Simulation summary

Task: estimate the DFT-r2SCAN result for Tl-doped InGaZnO$_4$ (R3m, 11.1% of Ga sites substituted, 1.4×10²¹ cm⁻³) (crystal with Ga and Zn in separate layers, periodic array of neutral dopants, at the undoped r2SCAN lattice, site symmetry m) (remark: not checked against measurements; the cell's shape limits the site symmetry).
Answer: mean nearest-neighbour distance of thallium 2.142 Å, shortest Tl nearest-neighbor distance 2.125 Å, longest Tl nearest-neighbor bond length 2.155 Å, shift of Tl away from its nominal lattice site 0.04 Å and average nearest-neighbor distance of the replaced atom in the undoped crystal 1.932 Å